DFT results

According to r2SCAN, the (110) surface plane of orthorhombic Ba2FeNi2N2 [Cmce] (terminated by a half layer of Fe over N) has a half the trace of the surface stress tensor (tensile positive) of 0.4 N/m.

According to r2SCAN, the (001) surface plane of tetragonal MgGaN [P4/nmm] (terminated by Ga over N) has a half the trace of the surface stress tensor (tensile positive) of 2.8 N/m.

According to r2SCAN, the (100) surface plane of orthorhombic Ba3Au4In4 [Immm] (terminated by Ba3Au4In4 over Ba3Au4In4) has a half the trace of the surface stress tensor (tensile positive) of 0.6 N/m.

According to r2SCAN, the (100) surface of Nb4WMo3 [P4/mmm] (ending in half a plane of Nb over WMo3) has a half the trace of the surface stress tensor (tensile positive) of 2.1 N/m.